Computed values

r²SCANh predicts that Li17Zr9N17 [P3m1] has a V/N of 11 Å³ per atom. r²SCAN+U ΔSCF, scaled to measurement predicts that LiCaAlN2 [P-1] has an estimated lowest 4f→5d absorption energy of Ce³⁺ of 1.54 eV. DFT (r2SCAN) predicts that ScV$_2$O$_4$ [R3m, no. 160] (remark: the magnetic order is undecided) has a net magnetic moment μ of 0.1 μB per atom. DFT (r2SCAN) gives TiRu3Ge2 [P-3m1] a V/N of 14 Å³ per atom.